First-principles data

oxidation of the Si–Ge bond in the SiGe cluster model SiH$_{3}$-GeH$_{3}$ by HO$_{2}$⁻ in water, reactants plus 3 explicit H2O, etchant conc. 1 M, multistep oxidative route by ωB97M-V/SMD//B3LYP-D4 (remark: this method missed its lab check) → electronic energy of the reactant complex relative to the isolated reactants -19.3 kJ mol⁻¹, electronic energy of the Si–O bond-forming first transition state with respect to the separated reactants -21.3 kJ mol⁻¹, E$_{elec}$ rel. to isolated reactants (INT, adduct) -37.2 kJ mol⁻¹, electronic energy of the second transition state relative to the separated reactants (Ge-O forms, Si-Ge breaks and O-O breaks) -2.6 kJ/mol, electronic energy of the product complex relative to the isolated reactants -476.7 kJ mol⁻¹
gas-phase dissociative electron attachment e⁻ + W(CO)4(SMe2) → W(CO)3(SMe2)⁻ + CO by B2GP-PLYP-D3(BJ)//ωB97X-D3(BJ) (remark: not checked against measurements) → thermochemical threshold E$_{th}$(0 K) 0.73 eV
Si(111), with one H on each top Si atom, then modified (added HCl: 1.7 per nm²), recoil ejection of Cl from the surface, kick along the outward normal to the Cl atom, which has 1 Cl-Si bond to the surface and lies 0.26 Å below the highest atom, 1.15 nm² cell at 0 K by RPBE on r2SCAN geometries (remark: the same calculation in r2SCAN missed its lab check on differences between elements' cohesive energies) → single-point removal energy of neutral Cl with no geometry optimization 3.90 eV
a-SiO$_{2}$ with an OH site density of 4.1 sites/nm², reaction [C2H2N3]* + HfCp(NMe2)3 → NMe2* + [C2H2N3]Hf(C5H5)(NMe2)2 (HfCp(NMe2)3 = (cyclopentadienyl)tris(dimethylamido)hafnium) at a full inhibitor layer of 1,2,4-triazole (bound by triazole + OH* → C2H2N3* + H2O; 3.4 per nm²), less one molecule per cell,, cell footprint 1.45 nm² by r2SCAN+rVV10 (remark: not checked against measurements; a higher saddle may lie on the way; an unconfirmed saddle; one patch of a glass that a learned potential made; the slab has a lower form) → E$_{TS}$ relative to the separated reactants -0.32 eV, energy barrier with respect to the adsorbed state 0.60 eV
non-crystalline In–Ga–Zn oxide with [In]:[Ga]:[Zn] = 1:1:4, O atom (bonded to 1 In and 3 Zn; 3.46 Å from the defect) at an O vacancy (charge 0; the missing O was bonded to 1 Ga and 2 Zn; nearest metals Zn at 1.5 Å, Ga at 1.6 Å, Zn at 1.8 Å, Zn at 3.4 Å and In at 3.6 Å) by LAK on r2SCAN geometries (remark: such values missed their lab check; a learned potential made the glass) → ¹⁷O quadrupole coupling C_Q (eQV_zz/h) 2.23 MHz
one Na atom on free-standing monolayer 1H-MoS2 with two neighbouring empty S columns, where it lands by r2SCAN+rVV10 → electrons lost by Na according to Bader charge analysis 0.89 e, local magnetic moment on the Na atom from Hirshfeld partitioning 0.00 Bohr magnetons, total magnetic moment 1 Bohr magnetons, shortest sodium–molybdenum distance 3.24 Å
(benzene)(1,3-cyclohexadiene)ruthenium adsorbed on hydroxylated monoclinic HfO2(-111), with 2.3 terminal OH and 2.3 bridging OH per nm², undissociated, 0.76 molecules/nm² by ωB97M-V//r2SCAN+rVV10 (remark: not checked against measurements) → adsorption energy, negative when adsorption is favourable -1.04 eV
the reaction Ru(CH3NC(CH2)NCH3)* → Ru* + CH3NC(CH2)NCH3* on Ru(10-11) by harmonic transition-state theory on optB88-vdW//rev-vdW-DF2 (remark: the same calculation in rev-vdW-DF2 missed its lab check on barriers) → base-10 logarithm of the forward reaction rate constant in s⁻¹ at 200 °C 4.8, base-10 logarithm of the forward reaction rate constant in s⁻¹ at 300 °C 6.3, base-10 logarithm of the forward reaction rate constant in s⁻¹ at 400 °C 7.3, log10 of the reverse rate constant in s⁻¹ at 300 °C, per site at unit coverages 5.3
bare TiN(100) slab, WF6 adsorbed on a full inhibitor layer of acetylacetone (enol) (bound by Hacac → C5H7O2* + ½ H2; 3.4 per nm²), cell footprint 1.78 nm² by r2SCAN+rVV10 (remark: its electronic state is in doubt; the adsorbed precursor is ionized, so this holds only at about one per cell) → minimum F(molecule)–H(inhibitor) distance 2.31 Å, vertical distance of the precursor's W above the undisturbed layer's highest heavy atom 2.7 Å, net QTAIM (Bader) charge of the adsorbed species -0.74 e
Mo (110), bare, reaction MoOCl4 → MoCl4* + O* at a full inhibitor layer of butanal (bound by butanal → C4H7O* + ½ H2; 5.9 per nm²), cell footprint 1.54 nm² by rev-vdW-DF2//r2SCAN+rVV10 (remark: not checked against measurements; a product has no bond to the surface, and might desorb) → reaction energy before product desorption, relative to the separated reactants -1.29 eV
gaseous TaH2Cl2, name: dichlorodihydridotantalum by ωB97X-D3(BJ) → zero point energy (ZPE) 0.400 eV, lowest harmonic vibrational frequency 80 cm-1, max. harmonic vib. freq. 1957 cm-1
a-SiCN:H with 39 at.% H (modeled as Si$_{36}$N$_{22}$C$_{28}$H$_{54}$), reaction Si-CH3 + HBr → Si-Br + CH4 of one molecule with one Si-CH3 bond, at a typical Si–C linkage of 1.86 Å, target Si bonded to 2 N and 2 C, leaving C to 3 H and 1 Si, with Si–C–X angles of 110°, 110° and 113° by r2SCAN+rVV10 (remark: this method missed its lab check on reaction energies; the glass is a bond-switching model) → ΔE$_{r}$ (free gas + empty glass → reacted glass + free gaseous byproduct, < 0 if favorable) -1.26 eV
Pd5CdSe in P4/mmm, r2SCAN structure by r2SCAN with spin–orbit coupling + Boltzmann transport with a constant mean free path (remark: the same calculation in r2SCAN missed its lab check) → Hall carrier concentration n$_{H}$ at 295 K (from the magnitude of the mean R$_{H}$) 8.43 ×10²² cm⁻³, μ$_{Hall}$/ℓ (T = 295 K, MFP ℓ in nm) 0.295 cm²/(V s)
Ta(CH$_{3}$)$_{3}$Cl adsorbed on the Al-terminated Al$_{3}$Ta(110) surface by rev-vdW-DF2 → net atoms-in-molecules (AIM) charge of the adsorbate -1.83 e, change in work function due to adsorption of one adsorbate per 1.4 nm² -0.26 eV, largest harmonic frequency of the adsorbed species 2982 cm-1
gaseous FeI2, name: iron diiodide by CCSD(T)//ωB97X-D3(BJ) (remark: not checked against measurements) → VIE 9.16 eV, electron affinity (adiabatic) 2.28 eV
amorphous Ga-Zn-O with Ga:Zn = 5:1, O atom (neighbours Ga at 1.86 Å (which has 4 O), Ga at 1.89 Å (3 O), Ga at 1.91 Å (5 O); 3.21 Å from the defect) at an O vacancy (charge +1; the missing O was bonded to 3 Ga; nearest metals Ga at 1.6 Å, Ga at 1.7 Å, Ga at 2.6 Å, Ga at 3.3 Å and Ga at 3.4 Å) by HSE06 on r2SCAN geometries (remark: not checked against measurements; a learned potential made the glass; the structure isn't a minimum in HSE06; this form is never the stable one in HSE06) → one-third of the trace of the ¹⁷O hyperfine tensor -17.3 MHz, principal ¹⁷O hyperfine coupling constant of smallest magnitude -8.3 MHz, intermediate-magnitude principal value of the ¹⁷O hyperfine tensor -8.5 MHz, largest-magnitude principal component of the oxygen-17 hyperfine interaction -35.1 MHz
As dangling bond bonded to three Ga in the HfO$_{2}$/GaAs(110) interfacial region, 1.2 Å into the GaAs from interface 2, the lower (110) face of GaAs against HfO2, total charge +1, reaction: among the atoms of As-H + H on an anion, a step that breaks As-H and O-H and forms As-H and As-H by HISS (remark: one path at one site in one model; not checked against measurements) → ΔE of the initial state vs. lone neutral DB, free H$_{2}$ and one hole at E$_{VBM}$(GaAs) -0.91 eV
SiClI adsorbed on Ni-terminated δ-Ni2Si(100) (axes b < a < c) by rev-vdW-DF2 (remark: an adsorbate has partly split) → shortest adsorbate-to-substrate Si–Ni bond distance 2.18 Å, shortest adsorbate-surface Si-Si bond length 2.89 Å, shortest adsorbate-to-substrate I–Ni bond distance 2.58 Å, intra-adsorbate Cl–Si bond length 2.08 Å, intra-adsorbate Si–I bond length 3.04 Å
ligand redistribution SiCl(CH$_{3}$)$_{3}$(g) + Si$_{2}$H$_{6}$(g) → SiHCl(CH$_{3}$)$_{2}$(g) + CH$_{3}$SiH$_{2}$SiH$_{3}$(g) by CCSD(T)//ωB97X-D3(BJ) (remark: not checked against measurements) → ΔH$_{r}$(T = 298 K) 13.4 kJ mol⁻¹
hydrogen interstitial (H_i) in a-In-Ga-Zn-O with In:Ga:Zn = 2:1:3, number of atoms: 162, sample index: 6 by HISS (remark: a learned potential made the glass; not checked against measurements) → thermodynamic transition level (+1/-1) below E$_{C}$ (most favorable site per charge state, only hydride configurations at q = -1) -0.85 eV, (+1/-1) charge transition level below the conduction band minimum, between the most stable site of each charge state -0.72 eV
amorphous Si3N4 with 4.3 NH2 and 4.3 NH per nm², reaction N-H* + MoCl5 → N-MoCl4* + HCl at a full inhibitor layer of acetic acid (bound by AcOH + NH2* → C2H3O2* + NH3; 4.3 per nm²), less one molecule per cell,, 1.16 nm² cell, gas at 10 Pa by transition-state theory on rev-vdW-DF2//r2SCAN+rVV10 (remark: not checked against measurements; a higher saddle may lie on the way; from a constrained structure, not a true saddle; its edge-sharing tetrahedra may be unusually reactive; one patch of a glass that a learned potential made; the by-product is still bonded; the slab has a lower form; with estimated vibrations) → log10 of the reverse rate constant in s⁻¹ at 400 °C 9.4
GaAs in F-43m, slip by 1/6[11-2] on (111), in the glide set, under 2% compressive biaxial strain in the plane by r²SCAN (remark: not checked against measurements) → γ$_{usf}$ with in-plane atomic positions held fixed and relaxation along the plane normal 1436 mJ/m², position of the unstable stacking fault as a fraction of the slip vector (normal relaxation only) 0.5, τ$_{max}$ (relaxed only along the normal) 20.83 GPa, generalized stacking fault energy (GSFE) at the end of the slip path, relaxed only normal to the fault plane 39.0 mJ/m²
B adlayer on the Ni(111) surface, 0.85 nm² of surface per periodic cell by r2SCAN+rVV10//rev-vdW-DF2 (remark: not checked against measurements) → ΔE$_{f}$ per adsorbate at 1.2 nm^-2 vs. BH$_{3}$(g) and H$_{2}$(g), mean -0.78 eV, ΔE$_{f}$ per adsorbate at 23.6 nm^-2 vs. BH$_{3}$(g) and H$_{2}$(g), mean -1.10 eV
Sr4Bi3 in I-43d, r2SCAN structure by LAK + Boltzmann transport with a constant mean free path (remark: the same calculation in r2SCAN missed its lab check; without dispersion, so weakly bound layers or chains may lie too far apart) → low-field ordinary Hall constant at 295 K (positive if hole-like) 16.2 ×10⁻¹⁰ m³/C